First-principles data

Crystal & Space group & System & Theory & Electron work function [eV] \\
\hline
ZrTi4N & C2/c & (20-1) surface, ending in ZrTi4 over N & r2SCAN & 4.20 \\
Heusler LuNi2Sn(111) slab & - & terminated by Ni over Sn & r2SCAN & 4.51 \\
zinc nickel oxide Zn2NiO4 & Imma, no. 74 & (011) surface, terminated by half a layer of Ni over Zn & r2SCAN & 5.06 \\
BaHg & Pm-3m & (100) surface, ending in Ba over Hg & r2SCAN & 2.56 \\
barium ytterbium rhenium oxide Ba2YbReO6 & Fm-3m, no. 225 & (111) surface, terminated by Yb over BaO3 & r2SCAN & 2.44 \\
CrH2 & I4/mmm & (110) surface, ending in 2 H over Cr & r2SCAN & 5.02 \\
copper magnesium tin telluride Cu2MgSnTe4 & I-4, no. 82 & (103) surface, terminated by Sn over Te & r2SCAN+rVV10 & 4.91 \\
cobalt manganese oxide CoMn4O8 & C2/m, no. 12 & (110) surface, terminated by O over O and CoMn2 & r2SCAN & 6.52 \\
manganese aluminum boride Mn3Al2B2 & Cmmm, no. 65 & (001) surface, terminated by 3 Mn over Al2B2 & r2SCAN & 3.83 \\
Zr5CN4 & R-3m & (0001) surface, ending in N over Zr, N and Zr & r2SCAN & 6.01 \\
yttrium rhodium silicide YRh3Si2 & Imma, no. 74 & (010) surface, terminated by Si over 2 Rh & r2SCAN & 4.81 \\
titanium tungsten nitride TiW3N4 & Pm-3m, no. 221 & (310) surface, terminated by TiWN2 over W2N2 & r2SCAN & 3.84 \\
iron aluminum silicide Fe6AlSi & P4/mmm, no. 123 & (100) surface, terminated by 4 Fe over Fe2AlSi & r2SCAN & 4.65 \\
Pr2Ni2Cd & P4/mbm & (110) surface, ending in Ni over Pr2Ni2 & r2SCAN & 3.75 \\
lanthanum indium boride La3InB & Pm-3m, no. 221 & (100) surface, terminated by LaIn over La2B & r2SCAN & 2.77 \\
La2CP(100) slab & P1, no. 1 & terminated by P over La and La & r2SCAN & 3.01 \\